Computed values

IrRaNaH6 (F-43m) by DFT-PBEsol -> bulk modulus B_0 35 GPa
In2GeTe (I-42d) by PET-OMat-S+D3(BJ) (machine-learned potential) -> bulk modulus B_0 41 GPa
germanium carbide (P4_2/mnm) by N12 -> bulk modulus B_0 178 GPa
CoFe5Mn2 (I4mm) by DFT-PBEsol -> bulk modulus B_0 240 GPa
Fe2ScYCGe2 (Cm) by DFT-r2SCAN -> bulk modulus B_0 131 GPa
Ga2AlCu4BS8 (C2) by PET-OMAD-S (machine-learned potential) -> bulk modulus B_0 90 GPa
CdMg2CaTe4 (I4/mmm) by DFT-r2SCAN -> bulk modulus B_0 48 GPa
Al3Sc2Ge2 (C2/m) by MACE-MPA-0 (machine-learned potential) -> bulk modulus B_0 88 GPa
MoW3N4 (Pmn2_1) by PET-OMat-S (machine-learned potential) -> bulk modulus B_0 357 GPa
Ir4NiPd4 (Imm2) by PET-OMat-S (machine-learned potential) -> bulk modulus B_0 242 GPa
Zr4Ir4SiGe3 (Pm) by SevenNet-0 (machine-learned potential) -> bulk modulus B_0 171 GPa
Al4GaAg3Ba2 (P-4m2) by DFT-HSE06 -> bulk modulus B_0 52 GPa
Mo8Ta (I4/mmm) by PET-MAD-S 1.6 (machine-learned potential) -> bulk modulus B_0 179 GPa
In3BiTe6 (P2_1/m) by rVV10 -> bulk modulus B_0 26 GPa
NbMn2Ge (Ama2) by DFT-PBEsol -> bulk modulus B_0 231 GPa
La2PTe (R3m) by DFT-PBEsol -> bulk modulus B_0 68 GPa